Computed values

otherwise H-passivated Si(001)-(2 × 1) surface, reaction GeH3C4H9(g) → GeH2C4H9* + H* (dissociative adsorption) at the two atoms of one dimer (bare Si and bare Si), 2.36 nm² surface cell; transition-state theory on r2SCAN+rVV10 (remark: this method missed its lab check on barriers); log10 k for the surface reaction of the adsorbed reactant (k in s⁻¹, 400 °C) 10.5; log10 k for the surface reaction of the adsorbed reactant (k in s⁻¹, 600 °C) 10.9; log10 k for the surface reaction of the adsorbed reactant (k in s⁻¹, 800 °C) 11.1; log10 k for the surface reaction of the adsorbed reactant (k in s⁻¹, 1000 °C) 11.3
otherwise H-covered Si(001)-2×1 with rebonded SB steps, reaction CH3* + H* → CH4(g) (recombinative desorption) at the two atoms of the upper terrace's last dimer (Ge-CH3 and Ge-H), 4.73 nm² cell; transition-state theory on HSE06-D3(BJ)//r2SCAN+rVV10 with a ωB97M-V cluster correction (remark: r2SCAN+rVV10 missed its lab check on barriers); log10 of the rate coefficient for crossing the barrier, in s⁻¹, at 400 °C -6.3; log10 of the rate coefficient for crossing the barrier, in s⁻¹, at 600 °C -1.8; log10 of the rate coefficient for crossing the barrier, in s⁻¹, at 800 °C 1.1; log10 of the rate coefficient for crossing the barrier, in s⁻¹, at 1000 °C 3.1